## LiO3 [Imm2], (130) surface, ending in O over LiO, from the bulk band edges
hybrid DFT (HSE06) results
ionization energy: 8.1 eV

## Bi2P4O13 [C2/c, No. 15], F-on-O substitution, Wyckoff position 8f (0.11, 0.49, 0.39), at the chemical potential limit most favorable to the defect
r2SCAN with HSE06 band edges results
remark: further charges may be stable
formation energy with Fermi level at valence band top (charge +1): -2.80 eV
formation energy with Fermi level at valence band top (charge 0): 1.78 eV
formation energy with Fermi level at valence band top (charge -1): 5.45 eV

## 2H-WS2, complex of a Re-on-W substitution and a W-site vacancy
hybrid DFT (HSE06) results
remark: the donor level of Re_W is probably too deep
binding energy (positive if they attract) (Re_W(+1) + v_W(-1) → Re_W–v_W(0)): 0.53 eV
binding energy (positive if they attract) (Re_W(+1) + v_W(-2) → Re_W–v_W(-1)): 1.21 eV
binding energy (positive if they attract) (Re_W(0) + v_W(-2) → Re_W–v_W(-2)): 1.35 eV

## CuAu-I InAlAs2, In-site vacancy
r2SCAN+rVV10 with HSE06 band edges results
transition level above valence band (-1/-2): 0.75 eV
transition level below conduction band (-1/-2): 0.78 eV
transition level above valence band (-2/-3): 1.15 eV
transition level below conduction band (-2/-3): 0.38 eV

## BaCaSb4 [Pm], (10-2) surface, ending in Sb over CaSb
r2SCAN+rVV10 results
work function: 3.8 eV

## marcasite-type FeSe2 [Pnnm], Br on Se's site
r2SCAN with HSE06 band edges results
transition level above valence band (+1/0): 0.86 eV
transition level below conduction band (+1/0): 0.73 eV
transition level above valence band (0/-1): 1.32 eV
transition level below conduction band (0/-1): 0.27 eV

## SrZr(PO4)2 [P-1, No. 2], La-on-Sr substitution
r2SCAN with HSE06 band edges results
remark: further charges may be stable
unpaired electrons (charge +1): 0.00
unpaired electrons (charge 0): 1

## shandite-type Pd3Pb2Se2(10-11) surface, terminated by half a plane of PdPb, with Se beneath
DFT (r2SCAN) results
outer atoms move out from slab middle (Pd): -0.33 Å
outer atoms move out from slab middle (Pb): -0.32 Å

## Sr4Hf3O10(100) surface [I4/mmm, No. 139], Sr4Hf3O10-terminated, with Sr4Hf3O10 beneath
DFT (r2SCAN) results
surface energy: 1.2 J/m2

## TeO2F2 [P4/mmm, No. 123]
hybrid DFT (HSE06) results
remark: The exfoliation energy lies outside the usual range, so it may be wrong
computed layer band gap: 2.35 eV

## CsP7(010) surface [Pbcm, No. 57], P-terminated, with 2 P beneath
r2SCAN+rVV10 results
surface energy: 0.2 J/m2

## Cs2Te2 [Pbam, No. 55], I-on-Te substitution
r2SCAN+rVV10 with HSE06 band edges results
zero phonon line (electron capture at charge 0): 0.93 eV
relaxation energy (electron capture at charge 0): 0.66 eV
mean phonon energy (electron capture at charge 0): 8 meV
lower bound on the Huang Rhys factor (electron capture at charge 0): 86.2
classical barrier to nonradiative capture (electron capture at charge 0): 0.03 eV

## Ca3Ge2As4 [P21/c, No. 14], Se-on-As substitution, Wyckoff position 4e (0.0, 0.56, 0.75), at the chemical potential limit most favorable to the defect
r2SCAN with HSE06 band edges results
remark: further charges may be stable
formation energy with Fermi level at valence band top (charge +1): 0.30 eV
formation energy with Fermi level at valence band top (charge -1): 2.34 eV

## hexagonal Sb2Te, isolated Ag impurity
r2SCAN+rVV10 results
remark: it replaces Sb; with a chemical potential of 0.0 eV for the replaced atom
heat of solution from its element: -0.16 eV

## TaVO5(10-1) surface [P21/c, No. 14], O-terminated, with O, O, V, V, O and TaO3 beneath, from the bulk band edges
DFT (r2SCAN) results
electron affinity: 6.5 eV

## Na2HgO2 [I4/mmm, No. 139], Dy-on-Hg substitution, in the growth environment that most promotes this defect
r2SCAN with HSE06 band edges results
remark: further charges may be stable
formation energy with Fermi level at valence band top (charge +1): 1.38 eV

## perovskite SrHfS3 [Pnma], (100) surface, ending in 2 S over Sr, from the bulk band edges
hybrid DFT (HSE06) results
electron affinity: 4.4 eV

## Dy2CdS4 [Fd-3m], (111) surface, ending in half a plane of Dy over Cd
r2SCAN+rVV10 results
remark: 4f levels left out
filled surface states above valence top: 0.19 eV
tensile surface stress averaged over directions: -0.3 N/m

## Au3SbS3 [R3c], Sb vacancy
hybrid DFT (HSE06) results
transition level above valence band (+1/0): 0.64 eV
transition level below conduction band (+1/0): 1.37 eV
transition level above valence band (0/-1): 0.86 eV
transition level below conduction band (0/-1): 1.15 eV
transition level above valence band (-1/-3): 1.54 eV
transition level below conduction band (-1/-3): 0.46 eV

## C6H6AgNO3S [P21/c, No. 14], hole trapped by its own lattice distortion
r2SCAN+rVV10 results
trapping energy: 0.26 eV
level above valence band: 0.75 eV
distortion energy: 0.49 eV

## cubic In2O3, complex of a N-on-O substitution and a Ti-on-In substitution
hybrid DFT (HSE06) results
remark: shallow levels aren't counted
lowest stable charge: 0 e

## α-NaNH2(001) surface, Na-terminated, with 2 H beneath, from the bulk band edges
hybrid DFT (HSE06) results
electron affinity: 2.4 eV

## Ca3Zn3Te2O12 garnet, H at an interstitial site, in the growth environment that most promotes this defect
r2SCAN with HSE06 band edges results
formation energy with Fermi level at valence band top (charge +1): -2.01 eV
formation energy with Fermi level at valence band top (charge -1): 5.40 eV

## Cu2HgIn2S5 [Cm, No. 8], Hg-site vacancy
r2SCAN with HSE06 band edges results
remark: further charges may be stable
unpaired electrons (charge -1): 1
unpaired electrons (charge -2): 0.00

## La4Bi2O9 [P1], F on O's site, site 1a at 0.17 0.6 0.58, in the growth that favours it most
r2SCAN with HSE06 band edges results
formation energy with Fermi level in mid gap: -0.05 eV

## Ca4InGe4(001) surface [C2/c, No. 15], terminated by half a plane of In, with Ca beneath
DFT (r2SCAN) results
tensile surface stress averaged over directions: 0.5 N/m

## CuGa0.25Al0.75S2 [I-42d, No. 122], substitutionally disordered alloy
DFT (r2SCAN) results
mean nearest neighbour distances (Al–S): 2.27 Å
mean nearest neighbour distances (Ga–S): 2.29 Å

## InGaN2(110) surface [I-42d, No. 122], N-terminated, with InGa beneath, from the bulk band edges
DFT (r2SCAN) results
electron affinity: 4.8 eV

## BaPtGa2 [Cmcm], (100) surface, ending in BaPtGa2 over BaPtGa2
DFT (r2SCAN) results
work function: 3.7 eV

## NH4CsF2 [Pnma, No. 62], F self-interstitial
r2SCAN with HSE06 band edges results
unpaired electrons (charge +1): 0.00
unpaired electrons (charge 0): 1
unpaired electrons (charge -1): 0.00

## Ta1.5V1.5B2 [P4/mbm], random alloy
DFT (r2SCAN) results
formation energy: -0.7 eV/atom

## AgBiS2 [R-3m, No. 166], F-on-S substitution, in the growth environment that most promotes this defect
r2SCAN with HSE06 band edges results
remark: further charges may be stable
formation energy with Fermi level in mid gap: 0.70 eV